Computed values

Ga₃PAs₂ in Imm2, #44; DFT (PBEsol); volume 21.8 Å³ per atom